{"compound": "rhombohedral BTO", "system": "Na on the Ti site (NaTi)", "method": "r2SCAN", "nearest-neighbour Na–O distance, charge state 0 [angstrom]": 2.06, "Na dopant offset from the lattice site at q = 0 [angstrom]": 0.17, "nearest-neighbour Na–O distance, charge state -1 [angstrom]": 2.20, "Na dopant offset from the lattice site at q = -1 [angstrom]": 0.16, "nearest-neighbour Na–O distance, charge state -3 [angstrom]": 2.21, "Na dopant offset from the lattice site at q = -3 [angstrom]": 0.14}